Compound & Space group & Case & Functional & Remark & Result \\
\hline
an isolated pair of neutral Sr and Sn atoms & - & lowest electronic state found, relative to the separate atoms & scalar-relativistic PBE0 & not checked against measurements & interaction energy ΔE$_{int}$ at 1.3 Å 72.65 eV; interaction energy ΔE$_{int}$ at 1.4 Å 50.36 eV; interaction energy ΔE$_{int}$ at 1.5 Å 34.98 eV; interaction energy ΔE$_{int}$ at 1.6 Å 24.33 eV; interaction energy ΔE$_{int}$ at 1.8 Å 11.83 eV; interaction energy ΔE$_{int}$ at 2 Å 5.773 eV \\
aluminum replacing hafnium paired with a vacancy of oxygen at the 180-degree domain wall on (100) in polar orthorhombic (Pca21) Hf$_{0.5}$Zr$_{0.5}$O$_2$ & - & with the tetragonal pattern kept and the polar layers in register, cations ordered in planes that alternate along c, charge +1, defect at (0, 0, 0) and (0.25, -0.25, -0.25) of the non-polar parent's cell, 3-fold O site, one defect per 51 Å² of wall & r2SCAN on r2SCAN+rVV10 geometries & not checked against measurements; uncorrected for its images' field, which can attract the wall & energy difference between the two domains (absolute value) 0.507 eV \\
amorphous InGaZnO4 & - & Zn atom (bonded to 4 O and 1 H; to 4 O without the defect; 1.90 Å from the defect) at an O vacancy holding one H (charge -1; as H on metal; the missing O was bonded to 1 In and 3 Zn; nearest metals In at 1.4 Å, Zn at 2.2 Å, Zn at 2.4 Å, Zn at 3.0 Å and In at 3.2 Å) & DFT-r2SCAN & such values missed their lab check; a learned potential made the glass; metals trap two of the electrons, and in HSE06 such forms are almost never as stable as charge +1; includes a lasting rearrangement of the glass & C_Q (e²qQ/h) of ⁶⁷Zn -11.9 MHz; EFG asymmetry parameter η 0.54 \\
F-adsorbed diamond(100) (θ = 19.8 F/nm², clean starting surface: 2×1, symmetric dimers) & - & removal of one surface atom as CF2(g), 1.01 nm² cell & rev-vdW-DF2//r2SCAN+rVV10 & not checked against measurements; a rebuilt layer, which a real surface needn't reach; an upper bound; r2SCAN+rVV10's magnetism here may be an artefact; this coverage is unstable against its neighbours, or a lower structure was missed & removal energy at the easiest site found, with any ligands taken from the surface 1.01 eV \\
pyridine adsorbed on bare Si(100), with buckled dimers (p(2×2)) & - & coverage 0.85 per nm², intact & RPA+rSE@PBEsol//r2SCAN+rVV10 & the same calculation in CCSD(T)-corrected RPA+rSE missed its lab check & adsorption energy, negative when adsorption is favourable -1.89 eV \\
H-covered Ge(001)-2×1, with its top layer of Si & - & reaction H* + H* → H2(g) (recombinative desorption) with one atom from each of two neighbouring top atoms that aren't dimerised (SiH-H and SiH-H), 2.56 nm² cell & transition-state theory on r2SCAN+rVV10 & this method missed its lab check on barriers; a lower path may exist & log10 of the rate constant in s⁻¹ at 300 °C -7.8; log10 of the rate constant in s⁻¹ at 400 °C -4.3; log10 of the rate constant in s⁻¹ at 500 °C -1.7 \\
Re & P6$_3$/mmc, hexagonal & slip by 1/3[1$\bar{1}$00] on the (0001) plane, under 3% tensile strain along the plane's normal, counting the work against that constant stress & DFT-r2SCAN & not checked against measurements; the crystal is soft or unstable, so it depends on the cell's height & unstable stacking fault energy γ$_{usf}$ with relaxation only normal to the slip plane 548 mJ/m²; u$_{max}$/u$_{slip}$ on the γ-line, with relaxation only perpendicular to the slip plane 0.57; τ$_{max}$ (relaxed only along the normal) 9.56 GPa; γ-surface energy at the full slip vector, atoms relaxed only perpendicular to the slip plane 173 mJ/m² \\
amorphous SiO2 with 4.1 OH per nm² & - & reaction Ru(C6H6)(chd) → Ru(C6H6)* + chd (Ru(C6H6)(chd) = (benzene)(1,3-cyclohexadiene)ruthenium) at a full inhibitor layer of (dimethylamino)trimethylsilane (bound by SiMe3(NMe2) + H* → SiC3H9* + C2H7N; 2.8 per nm²), 1.45 nm² cell & HSE06-D3(BJ)//r2SCAN+rVV10 & not checked against measurements; a spectator ligand has slipped on or left its metal; one patch of a glass that a learned potential made; the slab has a lower form & reaction energy from the separated reactants to the separated products 3.39 eV \\
a-WO$_3$ surface (4.1 OH nm⁻²) representing the native oxide of tungsten & - & MoO2Cl2 adsorbed on a full inhibitor layer of bis(dimethylamino)dimethylsilane (bound by SiMe2(NMe2)2 + 2 H* → SiC4H13N* + C2H7N; 2.0 per nm²), 1.46 nm² cell & transition-state theory on optB88-vdW//r2SCAN+rVV10 & not checked against measurements; one patch of a glass that a learned potential made; other bonds change too; with estimated vibrations & Arrhenius E$_a$ for molecular desorption at 400 °C 0.89 eV; log10 of the first-order rate constant for molecular desorption in s⁻¹ at 250 °C 9.1; log10 of the first-order rate constant for molecular desorption in s⁻¹ at 400 °C 11.0; log10 of the first-order rate constant for molecular desorption in s⁻¹ at 550 °C 12.2 \\
gas-phase dissociation Si(allyl)H3 → SiH3 + allyl & - & - & B2GP-PLYP-D3(BJ)//ωB97X-D3(BJ) & not checked against measurements & bond dissociation energy at 0 K 3.03 eV \\
an O vacancy in amorphous In-Zn oxide (In:Zn = 1:2) & - & mean over sites & HSE06 + transition-state theory with r2SCAN prefactors & a learned potential made the glass; not checked against measurements & log10(k/s⁻¹) for the lowest-barrier vacancy jump at 100 °C, q = +2 6.7; log10(k/s⁻¹) for the lowest-barrier vacancy jump at 250 °C, q = +2 8.6; log10(k/s⁻¹) for the lowest-barrier vacancy jump at 400 °C, q = +2 9.6 \\
4H-SiC & P63mc & Pd on C's site, 4H polytype, hexagonal (h) C site, charge +2 & r2SCAN + T-matrix & not checked against measurements; the defect's scattering is probably a little low; a weak resonance can come from the cell's size & ν$_{res}$ for phonon scattering 2.2 THz \\
a-Al$_2$O$_3$ (7.2 OH/nm²) & - & reaction O-H* + Si2H6 → O-SiH3* + SiH4, 1.11 nm² cell, gas at 10 Pa & transition-state theory on r2SCAN+rVV10 & not checked against measurements; one patch of a glass that a learned potential made; other bonds change too; the slab has a lower form & E$_a$,des of the gaseous product at 250 °C (Arrhenius) 0.15 eV; lg(A/s⁻¹), desorption of the gaseous product, T = 250 °C 13.6; base-10 logarithm of the product desorption rate constant in s⁻¹ at 250 °C 12.2 \\
gaseous SiCl2(OMe2) & - & - & PBE0-D3(BJ) & - & shortest center-to-ligand Si-Cl distance 2.124 Å; upper end of the range of central Si to ligand Cl distances 2.140 Å; coordination bond length Si-O, central atom to ligand 2.028 Å; IAO atomic charge at the Si center 0.54 e; Bader partial charge on the Si centre 1.55 e \\
anatase (TiO$_2$) & - & nitrogen-on-oxygen substitution adjacent to a hydrogen interstitial ($\mathrm{N_{O}}$–$\mathrm{H_{i}}$), charge +1, spin 1/2, about Cs symmetry, nucleus: N with 1 H at 1.03 Å and 3 Ti at 2.07 to 2.47 Å, part of the defect and with the most spin & DD-PBE0 on HSE06 geometries & this charge is never the stable one & ¹⁴N isotropic hyperfine coupling constant 21.4 MHz; ¹⁴N dipolar HFCC A$_{dip}$ (A∥ = A$_{iso}$ + 2A_dip) 37.4 MHz; e²Qq/h (¹⁴N) 4.98 MHz; spin density integrated over the atom's Voronoi cell 0.752 electrons \\
the gas-phase ligand exchange GeCl4 + BH3 → GeHCl3 + BH2Cl & - & - & ωB97M-V//ωB97X-D3(BJ) & not checked against measurements & enthalpy of the singlet transition state relative to the separated reactants at 298 K 44.7 kJ/mol \\
baddeleyite-type HfO$_2$ & - & fluorine-on-oxygen substitution adjacent to a hydrogen interstitial ($\mathrm{F_{O}}$–$\mathrm{H_{i}}$), in its lowest form at each charge & DD-r2SCAN & not checked against measurements & Ω$_{rel}$ at q = 0 1.3 Å^3; slope of the defect formation energy versus biaxial strain in the (001) plane (tensile positive) for charge state 0 -43 meV/%; dE_f/dε (uniaxial stress ∥ [100], tensile ε > 0, q = 0) -26 meV/% \\
a Si dangling bond (backed by three C) with added F near the interface of Al2O3 on 4H-SiC(0001) & - & 0.9 Å into the 4H-SiC from interface 1, the Si face, (0001), of 4H-SiC against Al2O3 & DFT-HSE06 & one site in one model; the site was built around H, so may be tight; a lower structure may be missing; includes a wider rearrangement of the stack; not checked against measurements & binding energy (positive if bound) relative to interstitial F 4.8 Å into the 4H-SiC (Fermi level at mid-gap of 4H-SiC) 6.15 eV; binding energy (positive if bound) relative to interstitial F 4.8 Å into the 4H-SiC (Fermi level at the CBM of 4H-SiC) 4.06 eV \\
reaction of Si(OCH$_3$)$_2$(CH$_2$CH$_2$CH$_3$)-OCH$_3$ with the OH⁻ ion in water that breaks the Si-O bond & - & 3 further explicit waters, etchant at 1 mol/L, associative path & r2SCAN-D4/SMD//B3LYP-D4 & this method missed its lab check & Gibbs free energy of association of the separated reactants into the reactant complex at 25 °C 33.6 kJ/mol; Gibbs free energy of the first transition state (Si-O bond formation) relative to the separated reactants at 25 °C 78.0 kJ/mol; G(adduct intermediate) − G(separated reactants) at 25 °C 32.6 kJ/mol; free energy of the second transition state (Si–O bond breaking and hydrogen transfer) with respect to the isolated reactants at 25 °C 53.1 kJ/mol; relative free energy of the product complex (PC) at 25 °C, with the sum of the isolated reactants set to zero -8.2 kJ/mol \\
gas-phase ligand-exchange reaction In(CH$_3$)$_3$ + AlI$_3$ → In(CH$_3$)$_2$I + Al(CH$_3$)I$_2$ & - & - & ωB97X-D3(BJ) & - & r(In–C) of the reacting bond in the first reactant 2.15 Å; Mayer bond index for the In-C bond that reacts in the first reactant 1.03; q$_{Hirshfeld}$(In) in the first reactant 0.60 e; length of the aluminum–iodine bond that reacts in the second reactant 2.43 Å; Mayer bond order in reactant 2 of the Al–I bond involved in the reaction 1.29; Hirshfeld atomic charge q(Al) in the second reactant 0.35 e \\
amorphous oxide with a metal composition of In:Ga:Zn = 4:1:1 & - & O atom (bonded to 3 In and 1 Zn; 2.54 Å from the defect) at an O vacancy (charge 0; the missing O was bonded to 4 In; nearest metals In at 1.6 Å, In at 2.0 Å, In at 2.2 Å, In at 2.6 Å and Ga at 3.7 Å) & DFT-r2SCAN & such values missed their lab check; a learned potential made the glass; it may ionize in a larger cell & C_Q (e²qQ/h) of ¹⁷O -1.90 MHz; EFG asymmetry parameter η 0.59 \\
perovskite SrTiO3 with 1 Zr for Ti in 4 formula units & - & (111) film clamped to the lattice of SrRuO3, space group P1, pseudocubic axes a ≤ b ≤ c & DFT-PBEsol & not checked against measurements; for one orientation of the dopants & lattice parameter a 3.909 Å; cell parameter along the b axis 3.920 Å; lattice constant c 3.952 Å; formula unit volume V$_{fu}$ 60.53 Å^3; mean angle subtended at a shared anion by adjacent octahedral cations 165.5 °; maximum lattice angle deviation from 90° 1.0 ° \\
third intermediate in the aqueous cleavage of the Si-N bond of Si(NH2)2(OH)-NHSiH3 (a cluster model of silicon nitride) by water (helped by F⁻) & - & 3 further explicit waters, etchant at 1 mol/L, associative path; at this point: adduct & B3LYP-D4/C-PCM & - & Si–N distance to the leaving group 1.994 Å \\
SnH(OH) + H⁺ + 2e⁻ channel in the electron ionization of gas-phase SnH$_2$(OH) & - & - & r2SCAN-D4//ωB97X-D3(BJ) & not checked against measurements & thermochemical threshold at 0 K 15.22 eV \\